Calculated properties

tetragonal BF4K (I-4, no. 82) by PBE => calculated density 2.24 g cm⁻³, energy relative to competing phases 30 meV per atom, energy of cohesion 4.95 eV/atom; vs expt.: BF4K (orthorhombic, Pnma): density = 2.498 g/cm³ (293 K)
monoclinic promethium nickel oxide PmNiO3 (P21/m, no. 11) by r²SCAN+U => calculated density 7.46 g cm⁻³, energy relative to competing phases 139 meV per atom
rhombohedral cesium calcium copper fluoride CsCaCu3F12 (R-3m, no. 166) by r²SCAN => calculated density 3.49 g cm⁻³, energy relative to competing phases 2 meV per atom, energy of cohesion 3.78 eV/atom
cubic rubidium potassium yttrium fluoride Rb2KYF6 (Fm-3m, no. 225) by PBE => calculated density 3.23 g cm⁻³, energy relative to competing phases 29 meV per atom, energy of cohesion 4.66 eV/atom